[DFT-r2SCAN] Mn4NbTi3 in Pmmm, orthorhombic (remark: metallic, and in good metals electrons carry most of the heat): ratio of bulk to shear moduli (K/G) = 1.91, longitudinal wave velocity = 5.55 km/s, vt = 3.08 km/s, vm = 3.43 km/s, Debye characteristic temperature = 427 K, κL,min = 1.1 W/m-K